Computed values

formula & symmetry & system & functional & result \\
\hline
orthorhombic Ag2O5Si2 & Pbcn & p-type transport & HSE06 with spin–orbit coupling & 900 K Seebeck coefficient when doped to 1e+18 carriers per cubic centimeter 802 uV/K; 900 K Seebeck coefficient when doped to 1e+19 carriers per cubic centimeter 604 uV/K; 900 K Seebeck coefficient when doped to 1e+20 carriers per cubic centimeter 405 uV/K; 900 K Seebeck coefficient when doped to 1e+21 carriers per cubic centimeter 207 uV/K \\
trigonal Ba3O9TiZr2 & P-3m1 & at T = 600 K & r²SCAN & frequency below which phonons contribute 50% of κ_L in 100 nm grains 144 cm⁻¹; frequency below which phonons contribute 90% of κ_L in 100 nm grains 284 cm⁻¹ \\
tetragonal Al4BaBi2O12 & I4/m & at T = 300 K & r²SCAN & median mean free path of heat-carrying phonons 63 nm; v_median of heat-carrying phonons 2.9 km/s; median phonon lifetime (heat-carrying modes) 22 ps \\
orthorhombic Cu4Dy3Ge4 & Immm & - & r²SCAN & TCR at room temperature 0.36 % per K; volume resistivity at 77 K 3.6 μΩ·cm; 8 nm wire resistivity at room temperature along the best of three axes 31 μΩ·cm; electronic mean free path λ at room temperature weighted by contribution to the current 16 nm; Drude lifetime τ_D at room temperature 23 fs; Wiedemann–Franz electronic thermal conductivity at room temperature 35 W/(m K) \\